{"compound": "9R-barium metasilicate", "system": "ε_biax = -1.2% in the (11-20) plane", "method": "GGA-PBEsol", "energy relative to the unstrained cell [meV/atom]": 3.771, "mean in-plane stress, positive in tension [GPa]": -4.401}
{"compound": "AgGaSe2", "space_group": "P-4m2", "system": "+1.6% uniaxial strain along [110]", "method": "PET-OMat-S (machine-learned potential)", "energy relative to the unstrained cell [meV/atom]": 0.585, "uniaxial stress, positive in tension [GPa]": 0.466}
{"compound": "orthorhombic barium silicide", "system": "-3% strain along [010], no Poisson relaxation", "method": "GGA-PBEsol", "energy relative to the unstrained cell [meV/atom]": 5.586, "uniaxial stress, positive in tension [GPa]": -2.204}
{"compound": "Cu2InGaSe2S2", "space_group": "Fmm2", "system": "-2.25% strain along [010], no Poisson relaxation", "method": "GGA-PBEsol", "energy relative to the unstrained cell [meV/atom]": 4.503, "uniaxial stress, positive in tension [GPa]": -3.088}
{"compound": "silicon(IV) oxide", "space_group": "P6_322", "system": "+0.8% uniaxial strain parallel to [0001]", "method": "PET-OMAD-S (machine-learned potential)", "energy relative to the unstrained cell [meV/atom]": 0.664, "uniaxial stress, positive in tension [GPa]": 1.665}
{"compound": "Ag5Sn", "space_group": "P-62m", "system": "ε_biax = +1% in the (0001) plane", "method": "HSE", "remark": "doubtful", "energy relative to the unstrained cell [meV/atom]": 1.830}
{"compound": "Ba2Lu2O5", "space_group": "P4/mmm", "system": "ε_biax = -1.5% in the (001) plane", "method": "r2SCAN+D4", "energy relative to the unstrained cell [meV/atom]": 5.993, "mean in-plane stress, positive in tension [GPa]": -3.772}
{"compound": "Zn4S2SeTe", "space_group": "Pm", "system": "+1.6% strain along [100], no Poisson relaxation", "method": "PET-MAD-S 1.6+D3(BJ) (machine-learned potential)", "energy relative to the unstrained cell [meV/atom]": 2.205, "uniaxial stress, positive in tension [GPa]": 1.977}
{"compound": "zinc-blende cadmium monosulfide", "space_group": "F-43m", "system": "+1.6% uniaxial strain parallel to [111]", "method": "PET-OMat-S (machine-learned potential)", "energy relative to the unstrained cell [meV/atom]": 1.443, "uniaxial stress, positive in tension [GPa]": 1.099}
{"compound": "B19 TiAu", "space_group": "Pmma", "system": "ε_biax = -2% in the (100) plane", "method": "PET-OMat-S (machine-learned potential)", "energy relative to the unstrained cell [meV/atom]": 10.14, "mean in-plane stress, positive in tension [GPa]": -4.885}
{"compound": "indium metal", "space_group": "I4/mmm", "system": "+1% uniaxial strain parallel to [001]", "method": "PBEsol+D3(BJ)", "remark": "doubtful: the k-mesh, or the interpolation on it, may be too coarse", "energy relative to the unstrained cell [meV/atom]": 0.354, "uniaxial stress, positive in tension [GPa]": 0.263}
{"compound": "Ti2Mo2S5Se3", "space_group": "P3m1", "system": "shear strain of +2.25% between the [11-20] and [1-100] directions", "method": "GFN1-xTB (tight binding)", "energy relative to the unstrained cell [meV/atom]": 1.168, "shear stress [GPa]": 0.888}
{"compound": "Rb3RhH6", "space_group": "Fm-3m", "system": "-2.4% uniaxial strain parallel to [110]", "method": "WC", "energy relative to the unstrained cell [meV/atom]": 1.025, "uniaxial stress, positive in tension [GPa]": -0.882}
{"compound": "distrontium stannate", "space_group": "Cmce", "system": "ε_biax = -3% in the (100) plane", "method": "GGA-PBEsol", "energy relative to the unstrained cell [meV/atom]": 21.27, "mean in-plane stress, positive in tension [GPa]": -8.019}
{"compound": "Sn2OFBr", "space_group": "Cmme", "system": "+5.4% shear strain between [010] and [001]", "method": "r2SCAN+D3(BJ)-ATM", "energy relative to the unstrained cell [meV/atom]": 0.695, "shear stress [GPa]": 0.722}
{"compound": "Ga4NP2As", "space_group": "Cm", "system": "ε_biax = +1.2% in the (001) plane", "method": "r²SCAN", "energy relative to the unstrained cell [meV/atom]": 2.935, "mean in-plane stress, positive in tension [GPa]": 2.121}
{"compound": "wurtzite CdSe", "space_group": "P63mc", "system": "+1% biaxial strain in the (10-10) plane, other dimensions held", "method": "BEEF-vdW", "energy relative to the unstrained cell [meV/atom]": 1.211, "mean in-plane stress, positive in tension [GPa]": 0.891}
{"compound": "MgZnO2", "space_group": "Cmmm", "system": "ε_biax = -0.75% in the (001) plane", "method": "GGA-PBEsol", "energy relative to the unstrained cell [meV/atom]": 0.507, "mean in-plane stress, positive in tension [GPa]": -0.931}
{"compound": "magnesium boronitride", "space_group": "P4/mmm", "system": "+1% uniaxial strain parallel to [001]", "method": "r²SCAN", "energy relative to the unstrained cell [meV/atom]": 0.824, "uniaxial stress, positive in tension [GPa]": 2.663}
{"compound": "BeGaAlTe4", "space_group": "I-4", "system": "ε_biax = +0.8% in the (001) plane", "method": "PET-MAD-S 1.6+D3(BJ) (machine-learned potential)", "energy relative to the unstrained cell [meV/atom]": 0.735, "mean in-plane stress, positive in tension [GPa]": 0.508}
{"compound": "TiAu2", "space_group": "I4/mmm", "system": "+1.6% uniaxial strain parallel to [100]", "method": "MACE-MPA-0 (machine-learned potential)", "energy relative to the unstrained cell [meV/atom]": 1.109, "uniaxial stress, positive in tension [GPa]": 1.199}
{"compound": "AlBN2", "space_group": "R3m", "system": "+2% biaxial strain in the (0001) plane", "method": "SOGGA11", "energy relative to the unstrained cell [meV/atom]": 11.17, "mean in-plane stress, positive in tension [GPa]": 10.97}
{"compound": "CdZn3Se4", "space_group": "P-4m2", "system": "ε_biax = +0.75% in the (110) plane", "method": "GGA-PBEsol", "energy relative to the unstrained cell [meV/atom]": 0.563, "mean in-plane stress, positive in tension [GPa]": 0.504}
{"compound": "Al3InS6", "space_group": "Cm", "system": "ε_biax = +3% in the (001) plane", "method": "r²SCAN", "energy relative to the unstrained cell [meV/atom]": 10.72, "mean in-plane stress, positive in tension [GPa]": 2.138}
{"compound": "Ag4AuSn", "space_group": "C2", "system": "-2.4% uniaxial strain along [001]", "method": "r²SCAN", "remark": "doubtful", "energy relative to the unstrained cell [meV/atom]": 2.488}
{"compound": "TiPdAl", "space_group": "P6_3/mmc", "system": "ε_biax = +1% in the (0001) plane", "method": "EAM (force field)", "energy relative to the unstrained cell [meV/atom]": 2.018, "mean in-plane stress, positive in tension [GPa]": 1.895}
{"compound": "ZB indium monophosphide", "system": "shear strain of +1.2% between the [110] and [001] directions", "method": "PET-OMAD-S (machine-learned potential)", "energy relative to the unstrained cell [meV/atom]": 0.525, "shear stress [GPa]": 0.534}
{"compound": "CdInAsS", "space_group": "R3m", "system": "-0.75% uniaxial strain along [0001]", "method": "r2SCAN-L", "energy relative to the unstrained cell [meV/atom]": 0.676, "uniaxial stress, positive in tension [GPa]": -0.601}
{"compound": "Pd", "space_group": "Fm-3m", "system": "+1.6% biaxial strain in the (110) plane, other dimensions held", "method": "PET-OMat-S (machine-learned potential)", "energy relative to the unstrained cell [meV/atom]": 8.252, "mean in-plane stress, positive in tension [GPa]": 5.160}
{"compound": "Na2BeGeSe3S", "space_group": "P1", "system": "+1.5% biaxial strain in the (001) plane", "method": "PET-OMat-S (machine-learned potential)", "energy relative to the unstrained cell [meV/atom]": 2.300, "mean in-plane stress, positive in tension [GPa]": 1.018}
{"compound": "2H-copper aluminum dioxide", "system": "ε_biax = -2% in the (11-20) plane", "method": "GGA-PBEsol", "energy relative to the unstrained cell [meV/atom]": 13.41, "mean in-plane stress, positive in tension [GPa]": -10.43}
{"compound": "K4ZnSb2", "space_group": "R-3m", "system": "ε_biax = +2% in the (10-10) plane", "method": "vdW-DF-cx", "energy relative to the unstrained cell [meV/atom]": 3.434, "mean in-plane stress, positive in tension [GPa]": 0.621}